Computed values

Formula	Space group	System	Functional	Remark	Result
GaN(10-10), with one NH2 on each top Ga and one H on each top N, after replacing 4.1 NH2 per nm² by Cl	-	reaction NH2(surface) + HCl(g) → Cl(surface) + NH3(g), 0.99 nm² cell	HSE06//r2SCAN+rVV10	not checked against measurements	average reaction energy from zero to this coverage -1.04 eV; interval-averaged reaction energy (coverage from 2.0/nm² to the current coverage) -0.93 eV
Al$_{3}$Ni$_{2}$	P-3m1, no. 164	K impurity, rich limits set by the pure elements or spontaneous vacancies, ignoring other compounds	RPBE on r2SCAN geometries	the same calculation in r2SCAN missed its lab check; this route is in doubt	equilibrium E$_{a}$ for Ni-vacancy-assisted diffusion from the ground-state site, Ni-rich 4.54 eV; equilibrium activation energy for diffusion by the Al vacancy mechanism, relative to its most stable site (Ni-rich limit) 1.67 eV; equilibrium activation energy for diffusion by the Ni vacancy mechanism, relative to its most stable site (Al-rich limit) 0.81 eV; equilibrium E$_{a}$ for Al-vacancy-assisted diffusion from the ground-state site, Al-rich 2.89 eV
CHCCHCC adsorbed on the Ir(100) surface	-	-	rev-vdW-DF2	-	shortest C–Ir bond length between adsorbate and surface 1.97 Å; length of the longest C-C bond within the adsorbed species 1.46 Å; intramolecular C–H bond length of the adsorbed species 1.10 Å
sixfold-coordinated site on the α-AlF$_{3}$ (01-12) surface	-	reaction Al(acnac)3* → Al vacancy + Al(acnac)3(g) (acnac = 4-iminopent-2-en-2-olate) at a top Al atom (originally bonded to 6 F), 1.92 nm² cell	ωB97M-V//r2SCAN+rVV10	not checked against measurements; a state may be metastable; crowded by its periodic images	energy change on desorption of the etch product 4.30 eV
In-Zn-O in the amorphous phase (In:Zn at. ratio 1:5)	-	O atom (bonded to 4 Zn; 3.09 Å from the defect) at an O vacancy with one H 3.5 Å away (charge -1; as H on metal; the missing O was bonded to 1 In and 3 Zn; the metals nearest to the vacant site are In at 1.6 Å, Zn at 1.9 Å, Zn at 2.6 Å, Zn at 2.6 Å and Zn at 3.0 Å)	DFT (r2SCAN)	not checked against measurements; a learned potential made the glass; metals trap two of the electrons, and in HSE06 such forms are almost never as stable as charge +1; includes a lasting rearrangement of the glass; without the cell's charged background, about 0.2 eV higher per unit of positive charge; with the core hole its sign may differ	initial-state O 1s binding energy relative to the average for oxygen in the defect-free film 0.16 eV; initial-state O 1s core-level binding energy shift relative to the same atom in the defect-free structure 0.00 eV
amorphous Ga-Zn oxide (Ga:Zn = 2:1)	-	O atom (bonded to 3 Ga at 1.81 to 2.13 Å), defect-free, quenched sample 7	LAK on r2SCAN geometries	such values missed their lab check; a learned potential made the glass; the sign means little, as η is near 1	oxygen-17 quadrupolar coupling C_Q -3.72 MHz
β-Ga$_{2}$O$_{3}$	C2/m, no. 12	Ca$_{\mathrm{Ga}}$–Ti$_{\mathrm{Ga}}$ complex, charge +1, spin 1/2, on the Ga site with 6 O at a mean 2.00 Å and the Ga site with 6 O at a mean 2.00 Å, about C1 symmetry, nucleus: Ca with 6 O at 2.14 to 2.30 Å, part of the defect, 2.3 Å from the atom with the most spin	r2SCAN on HSE06 geometries	the isotropic part lacks core polarization	isotropic ⁴³Ca hyperfine coupling a 2.79 MHz; anisotropic ⁴³Ca hyperfine constant b (A∥ = a + 2b) -0.30 MHz
V_P close to the coherent In$_{0.5}$Ga$_{0.5}$As/InP(001) heterointerface, In$_{0.5}$Ga$_{0.5}$As strained to InP	-	2.3 Å into the InP from interface 1, at a site bonded to 4 In	hybrid DFT (HSE06)	one site in one model; one charge is only metastable; this method missed its lab check	thermodynamic charge transition level ε(+3/+1) referenced to the InP valence band maximum 0.22 eV; E$_{CBM}$(InP) − ε(+3/+1) 1.10 eV; thermodynamic charge transition level ε(+2/+1) referenced to the In$_{0.5}$Ga$_{0.5}$As valence band maximum -0.48 eV; E$_{CBM}$(In$_{0.5}$Ga$_{0.5}$As) − ε(+2/+1) 0.99 eV; thermodynamic charge transition level ε(+2/+1) referenced to the InP valence band maximum -0.01 eV; E$_{CBM}$(InP) − ε(+2/+1) 1.33 eV
Si(110), with one H on each top Si atom	-	etch step (*Si)(*SiH)SiF2 + HF(g) + HF(g) → (*Si)SiF3 + *SiH2 + HF(g) (HF breaking the Si-Si chain bond, with a second HF as the proton's relay; once the site has reacted with 1 HF), 1.25 nm² cell	transition-state theory on r2SCAN+rVV10	this method missed its lab check on barriers; a lower path may exist; other bonds change too	base-10 logarithm of the first-order rate constant in s⁻¹ for reaction of the adsorbed reactant at 25 °C -12.0; base-10 logarithm of the first-order rate constant in s⁻¹ for reaction of the adsorbed reactant at 250 °C -2.3; base-10 logarithm of the first-order rate constant in s⁻¹ for reaction of the adsorbed reactant at 600 °C 2.8
hydrogen interstitial defect in amorphous In-Sn-Zn oxide of metal composition In:Sn:Zn = 1:1:1	-	mean over sites	HSE06 (relaxed in HSE06)	a learned potential made the glass; not checked against measurements; leaves out levels buried in the valence band, so may be too shallow; some of its traps are shallow in r2SCAN, and may ionise in a larger cell	occupied Kohn–Sham defect level relative to the CBM, q = -1, hydroxyl beside two trapped electrons -0.83 eV
hydroxylated monoclinic HfO2(-111), with 2.3 terminal OH and 2.3 bridging OH per nm²	-	surface Hf atom (bonded to 6 O and H; 1.6 Å below the adsorbate-free surface's top heavy atom) beside the adsorbed product of the step O-SiH2(NEt2)* + H2O → O-SiH2(OH)* + HNEt2 (earlier: SiH2(NEt2)2 binds at O-H and loses NEt2 as HNEt2), coverage 0.76 per nm²	r2SCAN ΔSCF on r2SCAN+rVV10 geometries	its lab check passed, but had no case like this; the product may have lower forms; less sure for a transition metal in a compound	Hf 4f7/2 core-level shift with respect to the substrate line 0.03 eV; initial-state part of BE(Hf 4f7/2) − BE(substrate Hf 4f7/2) -0.06 eV; core-hole screening contribution to the Hf 4f7/2 BE shift relative to the substrate signal 0.09 eV
bare Ge(100) p(2×2) surface with tilted dimers	-	C atom (bonded to 2 H, C and Ga; C-C 1.52 Å, C-Ga 2.07 Å) of intact adsorbed GaEt3, coverage 0.78 per nm²	r2SCAN on r2SCAN+rVV10 geometries	at best metastable, as a reacted form is lower	ground-state QTAIM charge of C -0.33 e; Bader charge of C with the core hole (hole charge included) -1.18 e; core-hole-induced increase in the adsorbate's Bader electron count (overestimates CT) 0.32
adsorbate-free wurtzite-type ZnO(10-10)	-	etch step SF4(g) → F (on 2 Zn) + SF3 (on 1 O) (SF4 breaking its S-F bond), 1.34 nm² cell	rev-vdW-DF2//r2SCAN+rVV10	not checked against measurements	energy change on forming the product from the separated reactants -1.23 eV
2H-Se$_{2}$W	P6$_{3}$/mmc, no. 194	P$_{\mathrm{Se}}$–Re$_{\mathrm{W}}$ complex, 2H polytype, at the measured lattice, charge 0	DFT (r2SCAN)	-	W Bader charge (mean of 2 atoms, 4.2 Å from defect centre) 1.10 e
wurtzite AlN	P63mc	Li on Al's site, charge 0, spin 1, about Cs symmetry, nucleus: N with 4 Al at 1.89 Å, 2.9 Å from the atom with the most spin, mean of 5 alike	hybrid DFT (HSE06)	-	atomic p spin population ρ$_{p}$ (PAW sphere) 0.033 electrons
transfer of one iodine atom from CH$_{3}$CH$_{2}$I* to the surface, leaving C$_{2}$H$_{5}$*, on Mo(110) initially covered with 2.3 EtCp groups/nm²	-	1.75 nm² cell	rev-vdW-DF2	this method missed its lab check on clean surfaces' barriers; the barrier may be too high, as the path starts above the reactants' lowest state; the barrier may be too low, as DFT didn't follow the whole path	transition-state energy relative to the adsorbed reactant 0.40 eV; reverse reaction barrier with respect to separately adsorbed products 2.28 eV